Simulation summary

a 2H-filled V_O in a-InGaZnO4 (cooled at 3 K/ps) (per-site values, averaged) was studied in HSE06 (relaxed in HSE06) + transition-state theory with r2SCAN prefactors (remark: a learned potential made the glass; not checked against measurements; in r2SCAN it would probably ionise first at some sites), where its log10 of the lowest-barrier hop rate per second, two H on metals → H2, charge 0, 100 °C equals -2.8, its log10 of the lowest-barrier hop rate per second, two H on metals → H2, charge 0, 250 °C equals 1.9 and its log10 of the lowest-barrier hop rate per second, two H on metals → H2, charge 0, 400 °C equals 4.5.